compound, system, functional, remark, result
clean Ru(0001) surface, "surface Ru atom (bonded to 9 Ru, and to Hf of the adsorbate; level with the adsorbate-free surface's top heavy atom) beside intact adsorbed HfI4, surface coverage 0.99 nm⁻²", RPBE ΔSCF on r²SCAN+rVV10 geometries, "its lab check passed, but had no case like this; partly dissociated, with a bond stretched by over 18%", "core-level Ru 3d5/2 binding energy (from the Fermi level, calibrated to one measured line) 279.48 eV; core-level Ru 3d5/2 binding-energy shift (relative to the substrate's own line) -0.52 eV"
clean RuAl(110) surface, "surface Ru atom (bonded to 6 Al and 4 Ru, and to Ti of the adsorbate; 0.2 Å below the adsorbate-free surface's top heavy atom) beside intact adsorbed TiCl4, surface coverage 1.00 nm⁻²", r²SCAN ΔSCF on r²SCAN+rVV10 geometries, "its lab check passed, but had no case like this; partly dissociated, with a bond stretched by over 18%; its calibration, in a metal, may not carry over; at best metastable, as a reacted form is lower", "core-level Ru 3d5/2 binding energy (from the Fermi level, calibrated to one measured line) 279.12 eV"